Calculated properties

Task: estimate the r2SCAN+rVV10 result for Cu<sub>4</sub>LaGeP<sub>2</sub> [P4/nmm] (anion: P).
Answer: energy of hydrolysis to PH3 -1.34 eV per H₂O